Computed values

Calculations on a (100) slab of Ta6Nb5 intermetallic (space group C2/m, no. 12) (11.7 Å film) with hybrid DFT (HSE06) yield a density of electronic states g(E) within roughly 0.2 eV on either side of the Fermi level of 0.973 states/eV per atom. With DFT (r2SCAN), we obtain for a slab cut parallel to the (110) plane of gold silicide (Au4Si) (about 8 Å thick, with Cu for the outermost Au) an E_vac − E_VBM of 4.88 eV.